First-principles data

- A15 Ta$_{3}$Au (space group Pm$\bar{3}$n), (001) biaxial strain, ε$_{∥}$ = +1.5%, ε$_{⊥}$ = 0: PBEsol average distance from each atom to its closest neighbor 2.683 angstrom, shortest Au–neighbor distance in the first coordination shell 2.904 angstrom, maximum first-shell bond length around gold 2.935 angstrom
- Au$_{2}$GaAl$_{3}$ (space group Pmmm), lattice parameters set to Cu$_{2}$GaAl$_{3}$ values: PBE average distance from each atom to its closest neighbor 2.523 angstrom, average Au-site bond length (8 nearest neighbors) 2.524 angstrom
- HfTi3O8 (space group Pmmm), +1.6% uniaxial strain along [010], other dimensions held: r2SCAN average distance from each atom to its closest neighbor 1.981 angstrom, shortest Ti–neighbor distance in the first coordination shell 1.955 angstrom, maximum first-shell bond length around titanium 2.045 angstrom
- TaW2MoC4 (space group Amm2), on the lattice of TaW2MoN4: r2SCAN average distance from each atom to its closest neighbor 2.192 angstrom, average C-site bond length (6 nearest neighbors) 2.201 angstrom